Calculated properties

(11-20)-oriented rhombohedral Ti2AlC surface (R3m), 4.5 Å thin film
functional: HISS
work function: 3.50 eV

rhombohedral Mg3Zn3Se5O (R32)
functional: HSE06
computed band gap: 0.58 eV

(100)-oriented tetragonal HfTiTa2Ge2 surface (I4mm), 3.8 Å thin film
functional: PBEsol
work function: 4.06 eV

orthorhombic V3RuRh4 (Amm2), v_V (q = 0) (site 1 of 3), 32-atom cell, μi = μi(pure element)
functional: r²SCAN
remark: doubtful: the cells may be in different spin or electronic states, so their differences needn't come from the stated change
formation energy: 2.31 eV

monoclinic Sn4GeSi9 (Cm), V_Sn (q = 0) (site 4 of 4), 42-atom cell, μi = μi(pure element)
functional: r²SCAN
remark: doubtful: a label or description may not fit the structure that was computed
formation energy: 1.90 eV

orthorhombic Ca6HfSe5S3 (Fmm2)
functional: PBEsol
formation energy: -1.95 eV per atom

tetragonal Sr2AlNbO6 (I4/m), As_O (site 1 of 2), 1-in-24 replacement
functional: MGGAC
net spin moment of the cell: 1.018 μB
largest spin moment on one atom: 0.374 μB

(010)-oriented orthorhombic TiSi surface (Cmcm), 4.7 Å thin film
functional: vdW-DF2
computed band gap: 0.00 eV
expt.: bulk TiSi (Pnma): band gap 0 eV (metallic, no gap)

triclinic Pb8S4Se3Te (P-1), V_Se (q = 0) (site 2 of 2), 32-atom cell, μi = μi(pure element)
functional: MACE-MPA-0 (machine-learned potential)
formation energy: 1.95 eV

(11-20)-oriented rhombohedral B4PAsSb2 surface (R3m), 7.0 Å thin film
functional: HISS
ionization energy: 5.77 eV

monoclinic HfTi4NbN6 (Pm), V_N (q = 0) (next to 1 Nb and 5 Ti), 24-atom cell, μi = μi(pure element)
functional: r2SCAN+SOC
remark: doubtful: it includes the strain energy of another functional's geometry
formation energy: 2.86 eV

(101)-oriented tetragonal Ti4VGe3 surface (I4/mcm), 4.4 Å thin film
functional: PET-OMAD-S (machine-learned potential)
surface energy: 1.94 J/m²

monoclinic Mg2Pd3Pb (C2/m)
functional: PBEsol
computed band gap: 0.00 eV

Sr2CrN3 (P-1), (001) surface, 18.1 Å film
functional: r²SCAN
surface energy: 0.96 J/m²

tetragonal Ba3AlO5 (I4/mcm)
functional: r²SCAN
density of states within about 0.4 eV of the Fermi level: 0.801 states/eV per atom

(100)-oriented tetragonal Na3GaI4 surface (I4/mmm), 9.6 Å thin film
functional: r²SCAN
electron affinity: 2.39 eV